Calculated properties

At the PBE0-D3(BJ)//ωB97X-D3(BJ) level, the gas-phase dissociative electron attachment e⁻ + Ge(NHMe)4 → Ge(NHMe)3⁻ + NHMe (remark: not checked against measurements) shows a thermodynamic energy threshold E_thr at 0 K of 1.76 eV.

At the PBE0-D3(BJ)//ωB97X-D3(BJ) level, the gas-phase dissociative ionization e⁻ + GaH2(OEt) → GaH(OEt)⁺ + H + 2 e⁻ (remark: not checked against measurements) shows a thermodynamic energy threshold E_thr at 0 K of 10.14 eV.

At the ωB97M-V//ωB97X-D3(BJ) level, the gas-phase dissociative electron attachment e⁻ + SiH2(NEtMe) → SiH2 + NEtMe⁻ (remark: not checked against measurements) shows a thermodynamic energy threshold E_thr at 0 K of 2.25 eV.

According to CCSD(T)//ωB97X-D3(BJ), the gas-phase ion-pair formation e⁻ + As(OMe)2 → As(OMe)⁻ + OCH3⁺ (rearranged) + e⁻ (remark: not checked against measurements) has a thermodynamic energy threshold E_thr at 0 K of 9.33 eV.

At the CCSD(T)//ωB97X-D3(BJ) level, the gas-phase ion-pair formation e⁻ + Hf(MeCp) → Hf⁺ + MeCp⁻ + e⁻ (remark: not checked against measurements; spin-contaminated; an atom's spin-orbit lowering may be too small) shows a thermodynamic energy threshold E_thr at 0 K of 9.12 eV.

At the r2SCAN-D4//ωB97X-D3(BJ) level, the Mo(CO)2⁻ + C6H6⁺ ion-pair channel of gas-phase Mo(C6H6)(CO)2 under electron impact (remark: not checked against measurements) shows a thermodynamic energy threshold E_thr at 0 K of 10.46 eV.

At the PBE0-D3(BJ)//ωB97X-D3(BJ) level, gas-phase negative ion formation via e⁻ + C2F3I → CF2CI⁻ + F (parent molecule: trifluoroiodoethylene) (remark: not checked against measurements) shows a thermodynamic energy threshold E_thr at 0 K of 2.39 eV.

According to r2SCAN-D4//ωB97X-D3(BJ), the gas-phase ion-pair formation e⁻ + AlH2(NHtBu) → AlH(NHtBu)⁺ + H⁻ + e⁻ (remark: not checked against measurements) has a thermodynamic energy threshold E_thr at 0 K of 9.05 eV.

At the ωB97M-V//ωB97X-D3(BJ) level, the gas-phase dissociative electron attachment e⁻ + hfac → CF3CCHC(O)CF3 + O⁻ (parent molecule: the neutral radical of the hexafluoroacetylacetonato ligand) (remark: not checked against measurements) shows a thermodynamic energy threshold E_thr at 0 K of 3.96 eV.

According to ωB97M-V//ωB97X-D3(BJ), the gas-phase dissociative ionization e⁻ + Ru(EtCp)Et(CO)2 → RuEt(CO)2⁺ + EtCp + 2 e⁻ (remark: not checked against measurements) has a thermodynamic energy threshold E_thr at 0 K of 10.73 eV.

According to r2SCAN-D4//ωB97X-D3(BJ), the gas-phase dissociative electron attachment e⁻ + MoO2MeCl → MoO2Cl⁻ + CH3 (remark: not checked against measurements; a ground state's spin is unsure) has a thermodynamic energy threshold E_thr at 0 K of 0.58 eV.

At the r2SCAN-D4//ωB97X-D3(BJ) level, the appearance of F⁺ from gaseous RuHF2 under electron impact (co-products: RuHF + 2 e⁻) (remark: not checked against measurements; a ground state's spin is unsure) shows a thermodynamic energy threshold E_thr at 0 K of 22.58 eV.

According to B2GP-PLYP-D3(BJ)//ωB97X-D3(BJ), the gas-phase dissociative ionization e⁻ + SiH(NH2) → Si(NH2) + H⁺ + 2 e⁻ (remark: not checked against measurements) has a thermodynamic energy threshold E_thr at 0 K of 16.69 eV.

At the ωB97M-V//ωB97X-D3(BJ) level, the gas-phase dissociative ionization e⁻ + SnHMe → SnH⁺ + CH3 + 2 e⁻ (remark: not checked against measurements) shows a thermodynamic energy threshold E_thr at 0 K of 9.58 eV.

At the r2SCAN-D4//ωB97X-D3(BJ) level, the Cl⁻ + RuCl⁺ ion-pair channel of gas-phase RuCl2 under electron impact (remark: not checked against measurements) shows a thermodynamic energy threshold E_thr at 0 K of 8.70 eV.

At the B2GP-PLYP-D3(BJ)//ωB97X-D3(BJ) level, the gas-phase ion-pair formation e⁻ + SiH3(Me-amd) → SiH2(Me-amd)⁺ + H⁻ + e⁻ (Me-amd: N,N'-dimethylacetamidinato) (remark: not checked against measurements) shows a thermodynamic energy threshold E_thr at 0 K of 7.61 eV.